{"compound": "Zn-Hf co-doped wurtzite GaN with 8.33% Zn and 8.33% Hf on the cation sites", "system": "(0001) film, in-plane biaxial strain +2%, a single quasi-random Ga40Zn4Hf4N48 configuration", "method": "r2SCAN+rVV10", "remark": "not checked against measurements", "piezoelectrically stiffened longitudinal sound velocity along the c axis [km s⁻¹]": 7.05}
{"compound": "Be-doped wurtzite Zn0.67Mg0.33O with Be on 4.17% of cation sites", "system": "cell and ions relaxed to zero stress, single Zn30Mg16Be2O48 SQS cell", "method": "r2SCAN+rVV10", "remark": "not checked against measurements", "piezoelectrically stiffened longitudinal sound velocity along the c axis [km s⁻¹]": 6.97}